Simulation summary

Crystal & Symmetry & Case & Theory & Remark & Result \\
\hline
Cs3RbSb2F10 & Amm2 & - & TPSSh & doubtful: it includes the strain energy of another functional's geometry & energy of mixing from Rb2SbF5 and Cs2SbF5 in the Cmcm structure 0.876 meV/atom \\
Mg$_{2}$SeTe & I$\bar{4}$2d, #122 & biaxially strained by -0.75% in the (100) plane & PET-OMat-S (machine-learned potential) & - & volume 30.4 Å³ per atom \\
CuAl$_{3}$As$_{2}$Se$_{2}$ & P$\bar{4}$m2, #115 & - & r²SCAN & doubtful & mean electron mass 0.44 electron masses \\
Ca$_{6}$InGaO$_{2}$ & Fm$\bar{3}$m, #225 & under an applied pressure of 2 GPa & HSE06 & - & lowest optical phonon at the zone centre (negative if imaginary) 53.45 cm⁻¹ \\
Zr2S3Se & C2/m & - & AK13 & doubtful & mean electron mass 0.67 electron masses \\
BeHg$_{3}$S$_{4}$ & P$\bar{4}$3m, #215 & - & r²SCAN & - & lowest optical phonon at the zone centre (negative if imaginary) 24.67 cm⁻¹; mean lattice thermal conductivity at 300 K 1.002 W/(m K); mean lattice thermal conductivity at 300 K with a single isotope of each element 1.003 W/(m K) \\
TiAsPO6F2 & P3m1 & - & SevenNet-l3i5+D3(BJ) (machine-learned potential) & - & volume 13.7 Å³ per atom \\
ordered In$_{0.25}$Ga$_{0.25}$Al$_{0.5}$Sb & P$\bar{4}$m2 & - & PBEsol & - & calculated smallest direct gap 0.456 eV \\
Fr$_{2}$KI$_{3}$ & P$\bar{3}$m1, #164 & - & r2SCAN+D3(BJ) & - & volume 54.4 Å³ per atom \\
Ba$_{2}$STe & R$\bar{3}$m, #166 & in the unit cell of Pb$_{2}$STe & rMS-RPBEl & - & calculated band gap 1.36 eV \\
Cs2HOCl & P21/m & - & PBEsol & - & mean electron mass 0.39 electron masses \\
In$_{2}$NSb & P3m1, #156 & - & HSE06 & - & calculated band gap 0.00 eV \\
Ca$_{3}$Cd$_{2}$Al & P4/mmm, #123 & - & PET-MAD-S 1.6 (machine-learned potential) & - & volume 27.0 Å³ per atom \\
La$_{2}$OCl & R$\bar{3}$m, #166 & - & r²SCAN & - & resistivity at 300 K 50.4 μΩ cm \\
LaGa$_{3}$ & Pmmn, #59 & - & HSE06 & - & density of states within about 0.2 eV of the Fermi level 0.198 states/eV per atom \\
GaBPSb & I2$_{1}$2$_{1}$2$_{1}$, #24 & - & HSE06 & - & energy of formation -0.03 eV per atom \\